crystal; system; method; remark; result
α-cristobalite SiO2(101) surface with 4.9 NH2 groups per nm²; etch step (*O)3Si(NH2) + HF(g) + NH3(g) → (*O)3SiF + NH3(g) + NH3(g) (HF replacing NH2, with NH3 as the proton's relay), 1.63 nm² surface cell; r²SCAN+rVV10; the surface is metastable, as it has a lower form; r(Si–F) (newly formed bond, product) 1.58 Å
(0001)-oriented β-Si3N4 capped with Cl and NH at respective areal densities of 6.0 and 6.0 per nm²; etch step (*N)2(*NH)SiCl + HF(g) + HF(g) → (*N)(*NH)SiClF + *NH + HF(g) (HF breaking the Si-N back bond (to *N), with a second HF as the proton's relay), 1.50 nm² surface cell; r²SCAN+rVV10; -; "r(Si–F) (newly formed bond, product) 1.59 Å; r(N–H) (newly formed bond, product) 1.02 Å"
Si(111) whose top-layer Si atoms each carry one Cl; "etch step (*Si)2SiCl2 + F(g) → (*Si)SiCl2F + *Si• (F• breaking the Si-Si back bond; once the site has reacted with 1 Cl2), 1.15 nm² surface cell"; r²SCAN+rVV10; "an adsorbed atom starts beneath the surface; includes the strain of a crowded layer; its electronic state is in doubt; other bonds change too"; length of the Si–F bond formed in the reaction, in the product geometry 1.59 Å